low-density non-crystalline InGaZnO4 (mass density 4.75 g/cm³), O atom (bonded to 3 In and 1 Zn; to 2 In and 1 Zn without the defect; 3.22 Å from the defect) at interstitial H (charge -1; as H on metal; nearest metals Zn at 1.7 Å, In at 1.8 Å, Zn at 2.9 Å, In at 3.2 Å and Ga at 3.3 Å)
functional: r²SCAN
remark: not checked against measurements; a learned potential made the glass; usually not the lowest form at this charge; without the cell's charged background, about 0.2 eV higher per unit of positive charge; with the core hole its sign may differ
initial-state O 1s core-level shift (CLS) from the mean O binding energy in the defect-free film: -0.28 eV
initial-state chemical shift of the O 1s XPS binding energy from the same atom's defect-free value: 0.31 eV

amorphous mixed oxide of indium, gallium and zinc in the atomic proportions 4:1:1, O atom (bonded to 3 In and 1 Ga; 2.61 Å from the defect) at an O vacancy holding two H (charge 0; as two H on metals; the missing O was bonded to 2 In, 1 Ga and 1 Zn; nearest metals Ga at 2.0 Å, In at 2.4 Å, Zn at 2.4 Å, In at 2.5 Å and In at 3.2 Å)
functional: r²SCAN
remark: not checked against measurements; a learned potential made the glass; with the core hole its sign may differ
initial-state O 1s core-level shift (CLS) from the mean O binding energy in the defect-free film: -0.03 eV
initial-state chemical shift of the O 1s XPS binding energy from the same atom's defect-free value: 0.06 eV

amorphous mixed oxide of indium, gallium and zinc in the atomic proportions 1:3:6, O atom (bonded to 1 In and 3 Zn; 3.38 Å from the defect) at interstitial H (charge +1; as a hydroxyl; nearest metals Zn at 2.4 Å, Zn at 2.5 Å, Zn at 2.7 Å, Ga at 2.9 Å and In at 2.9 Å)
functional: r²SCAN
remark: not checked against measurements; a learned potential made the glass; without the cell's charged background, about 0.2 eV higher per unit of positive charge; with the core hole its sign may differ
initial-state O 1s core-level shift (CLS) from the mean O binding energy in the defect-free film: 0.55 eV
initial-state chemical shift of the O 1s XPS binding energy from the same atom's defect-free value: 0.08 eV